DFT results

HSE06+D3 predicts that C₂H₆Cl₅SeTa (Cmc2₁) (+2% biaxial strain in the (001) plane) has a longest Cl bond length in the first coordination shell of 2.329 Å.

HSE06+D3 predicts that C₇H₇ClO₄ (P-1) (+3% biaxial strain in the (010) plane) has a longest Cl bond length in the first coordination shell of 1.721 Å.

HSE06+D3 predicts that C₂Cl₄N₃P (Cmcm) (-2% uniaxial strain along [001]) has a longest Cl bond length in the first coordination shell of 1.962 Å and a mean lateral strain ε_lat of 0.162 %.

HSE06+D3 gives C₇H₈Cl₂O₄ (C2) (at 8 GPa) a longest Cl bond length in the first coordination shell of 1.726 Å and a volume change of -24.61 %.

HSE06+D3 gives C₁₈H₄Cl₄N₄S₄ (P-1) (at 0.5 GPa) a longest Cl bond length in the first coordination shell of 1.707 Å and a volume change of -4.028 %.

rev-vdW-DF2 gives Cl₄Hf (P2/c) (+1% biaxial strain in the (001) plane) a longest Cl bond length in the first coordination shell of 2.657 Å and an ε_zz (z normal to the (001) plane) of -0.487 %.

HSE06+D3 gives AlClSe (Pmmn) (at 2 GPa) a longest Cl bond length in the first coordination shell of 2.341 Å and a volume change of -7.029 %.

DFT-r2SCAN predicts that AgH2OCl (Pmma) (+1% biaxial strain in the (001) plane) has a longest Cl bond length in the first coordination shell of 2.225 Å and an ε_zz (z normal to the (001) plane) of -1.390 %.

r2SCAN+D3(BJ) gives Cl₁₀H₆Pb₄Si₄ (P-1) (at 1.5 GPa) a longest Cl bond length in the first coordination shell of 2.094 Å and a volume change of -13.90 %.

r2SCAN+D3(BJ) gives C10H5ClO3 (P-1) (at 6 GPa) a longest Cl bond length in the first coordination shell of 1.723 Å and a volume change of -18.94 %.

HSE06+D3 gives C₄Cl₆ (C2/m) (at 3 GPa) a longest Cl bond length in the first coordination shell of 1.757 Å and a volume change of -29.52 %.

DFT-PBEsol gives CClLaN₂ (P2₁/m) (-2.4% biaxial strain in the (001) plane) a longest Cl bond length in the first coordination shell of 3.482 Å and an ε_zz (z normal to the (001) plane) of 2.199 %.

r2SCAN+D3(BJ) gives C₈H₁₂Cl₄N₄O₂V₂ (P-1) (at 1 GPa) a longest Cl bond length in the first coordination shell of 2.398 Å and a volume change of -7.598 %.

HSE06+D3 gives C18H16Cl2N4Pd (P-1) a longest Cl bond length in the first coordination shell of 2.300 Å.

r2SCAN+D3(BJ) predicts that C₄H₈Cl₂N₈Zn (P2₁/c) (at 1.5 GPa) has a longest Cl bond length in the first coordination shell of 2.535 Å and a volume change of -8.165 %.

DFT-HSE06 predicts that AgCl₂F₄FrSn (C2) (-0.8% biaxial strain in the (001) plane) has a longest Cl bond length in the first coordination shell of 2.640 Å.